DFT results

- orthorhombic MnFeB2 in No. 38: DFT-r2SCAN mass density 6.62 g/cc, decomposition energy (negative if stable) -13 meV/atom, E_coh 5.46 eV/atom, D(EF) 0.35 per eV per atom
- monoclinic RuVO5 in No. 14: r²SCAN+rVV10 mass density 5.32 g/cc, decomposition energy (negative if stable) 41 meV/atom, E_coh 5.45 eV/atom
- rhombohedral ZrSnW2N6 in No. 146: r²SCAN+rVV10 mass density 9.36 g/cc, decomposition energy (negative if stable) 196 meV/atom, E_coh 6.06 eV/atom, D(EF) 0.52 per eV per atom
- hexagonal WMo6Re2C9 in No. 189: DFT-r2SCAN mass density 11.17 g/cc, decomposition energy (negative if stable) 3 meV/atom, E_coh 7.10 eV/atom, D(EF) 0.15 per eV per atom
- tetragonal La2YRhO6 in No. 124: DFT-r2SCAN mass density 6.84 g/cc, decomposition energy (negative if stable) 163 meV/atom, E_coh 6.37 eV/atom
- Sc3Sn4B in P2221: DFT-r2SCAN mass density 6.11 g/cc, decomposition energy (negative if stable) 62 meV/atom, E_coh 4.46 eV/atom, D(EF) 0.48 per eV per atom
- orthorhombic LaCo4Al in No. 65: DFT-r2SCAN mass density 7.18 g/cc, decomposition energy (negative if stable) 71 meV/atom, E_coh 4.52 eV/atom, D(EF) 0.52 per eV per atom
- Mn2Ni2GeTe in I-42d: DFT-r2SCAN mass density 7.39 g/cc, decomposition energy (negative if stable) 109 meV/atom, E_coh 3.95 eV/atom, D(EF) 0.24 per eV per atom
- trigonal NdZr3Ta2 in No. 164: DFT-r2SCAN mass density 9.48 g/cc, decomposition energy (negative if stable) 310 meV/atom, D(EF) 1.37 per eV per atom
- NiSc2Se5 in P21/m: r²SCAN+rVV10 mass density 5.01 g/cc, decomposition energy (negative if stable) 69 meV/atom, E_coh 4.65 eV/atom, D(EF) 0.18 per eV per atom
- monoclinic Dy2PdGeO6 in No. 15: DFT-r2SCAN mass density 7.74 g/cc, decomposition energy (negative if stable) 36 meV/atom
- rhombohedral Ni2CuSi2 in No. 166: DFT-r2SCAN mass density 7.04 g/cc, decomposition energy (negative if stable) 209 meV/atom, E_coh 4.68 eV/atom, D(EF) 0.24 per eV per atom
- orthorhombic Mn5Co2Al in No. 31: DFT-r2SCAN mass density 6.68 g/cc, decomposition energy (negative if stable) 30 meV/atom, E_coh 3.87 eV/atom, D(EF) 0.43 per eV per atom
- monoclinic Al2SeF4 in No. 12: r²SCAN+rVV10 mass density 3.32 g/cc, decomposition energy (negative if stable) 40 meV/atom, E_coh 5.14 eV/atom
- rhombohedral Cu3Fe3Se8 in No. 166: DFT-r2SCAN mass density 6.05 g/cc, E_coh 3.52 eV/atom, D(EF) 0.71 per eV per atom
- tetragonal V16Zn3Sn5 in No. 123: DFT-r2SCAN mass density 7.17 g/cc, decomposition energy (negative if stable) 78 meV/atom, E_coh 4.04 eV/atom, D(EF) 0.88 per eV per atom